Simulation summary

Crystal	Space group	Case	Theory	Remark	E_vac − E_CBM [eV]
Dy2Sn2O7	Fd-3m	(110) surface, ending in half a plane of O over half a plane of DySn, half a plane of O and DySnO3, from the bulk band edges	r²SCAN	4f levels left out	2.86
Al2 As1 Sb1	I-42d	(101) facet, outermost layer a half-occupied layer of Al, subsurface As, from the bulk band edges	r²SCAN+rVV10	-	4.33
Ba5 Bi3	P63/mcm	(10-11) facet, outermost layer a half-occupied layer of Ba, subsurface Bi, Ba, BaBi, Ba, Bi, 2 Ba and Bi, from the bulk band edges	HSE	-	2.64
Ca2 F1 Sb1	Cmce	(001) facet, outermost layer a half-occupied layer of Ca, subsurface F, from the bulk band edges	r²SCAN+rVV10	-	0.74
Mg1 O6 V1 Y2	P21/c	(001) facet, outermost layer Y2O2, subsurface 2 O, from the bulk band edges	HSE	-	1.44
orthorhombic SiSe2	-	(100) facet, outermost layer Se, subsurface Si, from the bulk band edges	r²SCAN+rVV10	-	3.85
WMo3Se4S4	P3m1	(0001) surface, ending in Se over Mo, Se, Se, Mo, Se, S and W, from the bulk band edges	r²SCAN+rVV10	-	4.66
C30H28CuN8O6S2	P-1	(1-11) facet, outermost layer H (out of C2H2), subsurface H (out of CH), O, a half-occupied layer of C4H6, H, C (out of CH), H, H2N, C2H (out of C2H2) and C, from the bulk band edges	r²SCAN+rVV10	-	4.10